Calculated properties

- NH3(ads) → NH2(ads) + H(ads) on Ru(0001) at a CH2CHCHCH2 precoverage of 2.0 nm⁻², 1.02 nm² cell: harmonic transition-state theory on r2SCAN+rVV10//rev-vdW-DF2 (remark: the same calculation in rev-vdW-DF2 missed its lab check on clean surfaces' barriers) log10 kf(200 °C) in s⁻¹ 3.8, log10 kf(300 °C) in s⁻¹ 5.5, log10 kf(400 °C) in s⁻¹ 6.6, log10 of the backward rate constant in site⁻¹ s⁻¹ at 300 °C and unit coverages 1.1
- dissociation of adsorbed CO2 into adsorbed CO and O on O-precovered Mo(110) (6.2 O atoms per nm²), 1.12 nm² cell: harmonic transition-state theory on optB88-vdW//rev-vdW-DF2 (remark: the same calculation in rev-vdW-DF2 missed its lab check on clean surfaces' barriers; the layer rearranges into a higher form than its reference, and a lower one may exist) log10 kf(200 °C) in s⁻¹ 10.7, log10 kf(300 °C) in s⁻¹ 11.2, log10 kf(400 °C) in s⁻¹ 11.5, log10 of the backward rate constant in site⁻¹ s⁻¹ at 300 °C and unit coverages -3.5